First-principles data

[r2SCAN] wurtzite gallium nitride, B–Li complex (BGa–LiGa), charge -1, C1 symmetry, local vibrational mode: the 6th highest of 9, in a phonon gap: share of the mode's kinetic energy (on an N 1.60 Å from the defect's B) = 0.24, share of the mode's kinetic energy (on the defect's B) = 0.23, share of the mode's kinetic energy (on an N 1.67 Å from the defect's B) = 0.12, share of the mode's kinetic energy (on an N 1.65 Å from the defect's B) = 0.12, share of the mode's kinetic energy (on an N 1.66 Å from the defect's B) = 0.09, angle of the motion from the c axis (for the defect's B) = 50 degrees